DFT results

We ran DD-r²SCAN on interstitial N in wurtzite AlN (P63mc) (net spin 1 μB at charge -2 and 0 μB at charge -3) (remark: one charge is never the lowest (negative U); such barriers missed their lab check, and real ones can be far lower) and found that its classical capture barrier from the configuration-coordinate curves (electron capture at charge -2) is 0.00 eV, its Marcus capture barrier (electron capture at charge -2) is 0.01 eV and its Marcus capture barrier (hole capture at charge -3) is 1.36 eV.

When the (H_i–Ta_Hf) defect complex in HfZrO4 (HZO) (Pc) (spin state with total moment 1 μB for defect charge -1 and 0 μB for defect charge -2, metastable form of the defect at charge -1) is calculated with HISS (remark: a lower electronic state was found; such values missed their lab check), the vertical photoionization energy (electron release from charge -2) is 2.30 eV.